Formula  Space group  Method  ρ [g cm⁻³]  Mean distance to the closest neighbouring atom [angstrom]  Cell length a [angstrom]  c [angstrom]  ⟨d_NN⟩ (Al site, 4-fold coordination) [angstrom]
tetragonal Al2AuCuSe4  #82  r2SCAN  5.720  2.431  5.733  11.14  2.406